DFT results

## V_O in low-density a-InGaZnO4 (4.75 g/cm³), 168-atom sample no. 2, Fermi level at the conduction band minimum, against ½O2
HSE06 (relaxed in HSE06) results
remark: a learned potential made the glass; not checked against measurements
site-minimum formation energy, charge +2: 3.09 eV
site-minimum formation energy, charge 0: 2.47 eV